First-principles data

- reaction RuCp2(g) + CH3CH(CH3)OH(g) → Ru(s) + 2 CpH(g) + CH3C(CH2)OH(g): r2SCAN+rVV10//rev-vdW-DF2 (remark: this method missed its lab check, putting depositions too far uphill) ΔG at 400 °C with each gas at 1 bar 0.10 eV
- W(C6H6)2(g) + 2 SiCl4(g) + 4 H2(g) → WSi2(s) + 2 C6H6(g) + 8 HCl(g): optB88-vdW//rev-vdW-DF2 (remark: this method missed its lab check, putting depositions too far uphill) ΔG at 300 °C with each gas at 1 bar 0.22 eV, ΔG at 400 °C with each gas at 1 bar -0.25 eV